Computed values

Task: estimate the r²SCAN result for Li₂GeS₃ (space group #36).
Answer: volume per atom 20.4 Å³/atom

Task: estimate the r²SCAN result for Fe₄CoB₂P (space group #140).
Answer: shear modulus μ 99 GPa and Young's modulus (Y) 254 GPa

Task: estimate the HSE06 result for LiInGe₂O₆ (space group #15).
Answer: calculated minimum direct energy gap 4.62 eV

Task: estimate the r²SCAN result for Ni₇Ga (space group #225).
Answer: largest site-resolved magnetic moment 0.87 μB, magnetization 0.54 T, absolute DOS spin polarization at E_F 65 % and magnetic energy difference ΔE = E_other − E_FM (lowest-energy other order) 38 meV per magnetic atom

Task: estimate the PBEsol+U, on the structure from r2SCAN result for Sc₃VO₆ (space group #148).
Answer: electronic dielectric constant 5.01

Q: What does ensemble Monte Carlo (on r2SCAN's valleys corrected by HSE06) give for Cu₂BeGeS₄ (space group #82) (bands: hse06, direction: fastest, kelvin: 300, field: 100, length: 50)?
A: The peak drift velocity v_p of electrons is 0.821 10⁷ cm/s, the field E at which electron v_d reaches 90% of v_max is 86 kV/cm, the (v_peak − v_d(2E_peak))/v_peak for electrons is 10 %, the v_drift (electrons, F = 100 kV/cm) is 0.78 10⁷ cm/s, the ensemble-averaged electron energy at a field strength of 100 kV/cm is 0.083 eV and the electron v_avg from x = 0 to 50 nm under an applied field of 100 kV/cm is 0.77 10⁷ cm/s.

Q: What does HSEsol, of the electrons alone, at long wavelengths give for ZnBeO2 (space group I-42d)?
A: The birefringence magnitude is 0.018 and the index of refraction is 1.851.

Task: estimate the r2SCAN, of the electrons alone, at long wavelengths result for calcium-ferrite-type CaGa₂O₄ (space group #62).
Answer: birefringence magnitude 0.035 and index of refraction 1.989
In the lab, CaGa2O4 (phase not stated) shows a refractive index of 1.778 (at 589 nm, greatest principal value).

Task: estimate the HSE06 with spin-orbit coupling where it matters, at 300 K result for MgNiBr₄ (space group #166) (remark: without spin-orbit coupling).
Answer: HSE06 electron DOS mass 5.21 mₑ

Q: What does r²SCAN give for PaN (space group Fm-3m)?
A: The density ρ is 13.46 g/cm^3, the formation energy with respect to competing phases is -160 meV per atom, the crystal binding energy relative to isolated atoms is 7.37 eV per atom and the electronic density of states at the Fermi level N(E_F) is 0.55 per eV per atom.

Task: estimate the the Bethe-Salpeter equation (on r2SCAN's bands, from G0W0's gap) result for Ca₃Ga₄O₉ (space group #35).
Answer: calculated first bright exciton energy (based on the G0W0 gap) 4.94 eV

Task: estimate the r²SCAN result for Cu2ZnGeTe4 (space group I-42m) (temperature: 300).
Answer: fractional four-phonon contribution to the inverse lifetime of heat-carrying phonons at 300 K from Boltzmann transport theory at the r2SCAN level 16.6 % and Λ_50 at 300 K (phonon BTE, r2SCAN) 156.5 nm

Q: What does r2SCAN, of the electrons alone, at long wavelengths give for CsSbS₂ (space group #14)?
A: The birefringence magnitude is 0.427 and the index of refraction is 2.282.

Q: What does r2SCAN+rVV10 give for MgZnTeS (space group #160)?
A: The r2SCAN-BTE phonon thermal conductivity at 300 K, maximised over all directions is 17.48 W/m·K.

Task: estimate the r²SCAN result for a C(110) slab (space group #227).
Answer: surface energy per unit area 4.89 J/m2
When C (diamond, Fd-3m) is measured, the surface energy is 5 J/m² (freshly cleaved, rounded value).

Q: What does the bands' velocities (r2SCAN, with PBEsol's spin-orbit correction) give for IrZn (space group P-6m2)?
A: The Drude plasma frequency from r2SCAN, SOC-corrected where applicable is 6.70 eV.

Q: What does r2SCAN with spin-orbit coupling, by independent particles and with the shift to HSE06's gap, where absorption reaches 1 per μm give for Cu2BeSiTe4 (space group I-42m) (gap: HSE06, wavelength: 589, thickness: 500) (remark: by direct transitions alone, 0.35 eV above the indirect gap)?
A: The absorption onset (α = 1 μm⁻¹) with SOC is 1.01 eV.

Q: What does HSE06 give for SrZnB₂O₅ (space group #5)?
A: The calculated band gap is 5.54 eV.

Task: estimate the r²SCAN result for Tb₄IrAg (space group #216).
Answer: density ρ 10.12 g/cm^3, formation energy with respect to competing phases 0 meV per atom and electronic density of states at the Fermi level N(E_F) 0.88 per eV per atom

Q: What does r2SCAN, of the electrons alone, at long wavelengths give for CuPt-ordered Ga₀.₅Al₀.₅As?
A: The birefringence magnitude is 0.025 and the index of refraction is 3.117.

Q: What does HSE06 give for LiGaTeS (space group #24)?
A: The calculated minimum direct energy gap is 3.04 eV.

Task: estimate the harmonic phonons in HSE06 (as a correction to r2SCAN's) result for Mg₆SiO₈ (space group #225).
Answer: mean phonon wavenumber at the HSE06 level 437 cm⁻¹, zero-point vibrational energy calculated with HSE06 81.2 meV per atom, HSE06 frequency of the softest primitive-cell-doubling mode (negative values denote imaginary frequencies) 152.4 cm⁻¹ and maximum phonon frequency (HSE06) 810 cm⁻¹

Task: estimate the r2SCAN+U result for CaMn₂O₄ (space group #70).
Answer: magnetic moment 0.00 Bohr magnetons per atom

Task: estimate the r²SCAN result for ScNb2O6 (space group P21/c).
Answer: energy width ΔE of the transparent range above the lowest plasmon resonance 2.40 eV, width of the hyperbolic energy window 0.05 eV, C* value in CIELAB colour space 12, CIELAB L* 36, a* -5 and b* component in CIE L*a*b* color space -11